Calculated properties

We ran HSE06 hybrid DFT on V_O with added F near the a-SiO2/a-InGaZnO4 interface (0.8 Å from interface 1 on the amorphous InGaZnO4 side) (remark: one site in one model; a lower structure may be missing; includes a wider rearrangement of the stack; not checked against measurements) and found that its F binding energy relative to interstitial F 3.8 Å into a-SiO2, positive if bound, EF at the VBM of a-InGaZnO4 is 1.46 eV.